Calculated properties

A Zn atom (bonded to 4 O; 2.10 Å from the defect) at an O vacancy holding one H (charge +1; as H on metal; the missing O was bonded to 1 In, 1 Ga and 1 Zn; nearest metals Ga at 1.8 Å, Zn at 2.1 Å, In at 2.4 Å, Zn at 3.0 Å and Ga at 3.5 Å) in a-InGaZnO<sub>4</sub> was studied in HSE06 on r2SCAN geometries (remark: such values missed their lab check; a learned potential made the glass; includes a lasting rearrangement of the glass), where its C_Q (e²qQ/h) of ⁶⁷Zn equals 21.2 MHz.